Crystal, Space group, System, Method, Result
ZrTiNbN3, I4mm, "neutral Nb-on-Zr antisite, 30-atom cell", DFT-PBEsol, N(E) within ~0.4 eV of E_F 0.420 states/eV per atom
Nb3MoRu, "C2/c, monoclinic", "point defect W(Mo), substitution level 1/6", DFT-PBEsol, N(E) within ~0.4 eV of E_F 0.536 states/eV per atom
fluorite-type CoSi2, Fm-3m, "Sn substituting for Co, 1 in 8", DFT-HSE06, N(E) within ~0.4 eV of E_F 0.161 states/eV per atom
ScCu6Si2, "P4/mmm, tetragonal", "point defect Hf(Sc), substitution level 1/4", SOGGA, N(E) within ~0.4 eV of E_F 0.340 states/eV per atom
La3InSn3, "P-1, triclinic", "point defect Va(In)[0], calculated in a cell of 28 atoms", DFT (LDA), N(E) within ~0.4 eV of E_F 0.730 states/eV per atom
NiCu6Zn, "P4/mmm, tetragonal", "point defect C(i)[0], calculated in a cell of 32 atoms", DFT-HSE06, N(E) within ~0.4 eV of E_F 0.238 states/eV per atom
VW3Se8, "Pmm2, orthorhombic", "point defect Va(W)[0] (site 3 of 3), calculated in a cell of 24 atoms", DFT (LDA), N(E) within ~0.4 eV of E_F 0.631 states/eV per atom; maximum spin magnetic moment on a single atom 0.002 μB
Lu2AlGaC2, "Pm, monoclinic", -, DFT-HSE06, N(E) within ~0.4 eV of E_F 0.086 states/eV per atom; mixing energy relative to LuAlC and LuGaC in the Cmcm structure -4.726 meV atom⁻¹
TaWMo6, "P4/mmm, tetragonal", -, DFT-PBEsol, N(E) within ~0.4 eV of E_F 0.508 states/eV per atom
Nb4Mo3Ru7, "P2/m, monoclinic", "point defect W(Mo) (8-fold site), substitution level 1/6", WC, N(E) within ~0.4 eV of E_F 0.692 states/eV per atom
LaPtGeSi, "P2_1/m, monoclinic", "point defect Pb(Ge), substitution level 1/8", DFT-r2SCAN, N(E) within ~0.4 eV of E_F 0.341 states/eV per atom
YSc2Al, "P4/mmm, tetragonal", "point defect Sc(Al)[0], calculated in a cell of 32 atoms", HSEsol, N(E) within ~0.4 eV of E_F 0.985 states/eV per atom
Ti3MoC4, "R-3m, rhombohedral", "point defect Va(Mo)[0], calculated in a cell of 32 atoms", DFT-PBEsol, N(E) within ~0.4 eV of E_F 0.278 states/eV per atom
Sr8ZnAg, "Cmmm, orthorhombic", -, DFT-HSE06, N(E) within ~0.4 eV of E_F 0.928 states/eV per atom; Hill-averaged shear modulus G_H 8.25 GPa; VRH-averaged elastic modulus E 20.82 GPa; polycrystalline Poisson's ratio ν (Hill average) 0.262; polycrystalline longitudinal elastic wave velocity v_l 2.848 km/s; polycrystalline shear wave velocity 1.616 km/s
Ta3Nb4C3N4, "P3m1, trigonal", "point defect O(N) (site 2 of 4), 25% O-doped", DFT-HSE06, N(E) within ~0.4 eV of E_F 0.285 states/eV per atom
A15 Nb3Sn, Pm-3n, "Cu substituting for Nb, 1 in 24", r²SCAN+SOC, N(E) within ~0.4 eV of E_F 0.902 states/eV per atom
Fe3S, "I-4, tetragonal", -, GAM, N(E) within ~0.4 eV of E_F 0.824 states/eV per atom; spin polarization near the Fermi level -40.98 %; maximum spin magnetic moment on a single atom 2.629 μB
Ti3Zn2O, P4132, "Al substituting for Zn, 1 in 8", vdW-DF2, N(E) within ~0.4 eV of E_F 0.848 states/eV per atom
Hf2TaIr, "P4/mmm, tetragonal", "point defect Ta(Ir)[0], calculated in a cell of 32 atoms", rev-vdW-DF2, N(E) within ~0.4 eV of E_F 0.919 states/eV per atom
SnGe4, "C2/m, monoclinic", "point defect Al(Sn), substitution level 1/6", HISS, N(E) within ~0.4 eV of E_F 0.051 states/eV per atom
Nb2Mo3, "R-3m, rhombohedral", "point defect Va(Mo)[0] (next to 4 Mo and 4 Nb), calculated in a cell of 35 atoms", optPBE-vdW, N(E) within ~0.4 eV of E_F 0.708 states/eV per atom
Ti10PdSb5, C2, "neutral Ti-on-Sb antisite (next to 2 Pd and 8 Ti), 32-atom cell", DFT-PBEsol, N(E) within ~0.4 eV of E_F 1.030 states/eV per atom
Sc4AsSb2Bi, "P2/m, monoclinic", "point defect As(Bi)[0], calculated in a cell of 32 atoms", MVS, N(E) within ~0.4 eV of E_F 0.146 states/eV per atom
Sn5Te7, "P-3m1, trigonal", "point defect Sb(Sn) (site 3 of 3), 20% Sb-doped", DFT (LDA), N(E) within ~0.4 eV of E_F 0.500 states/eV per atom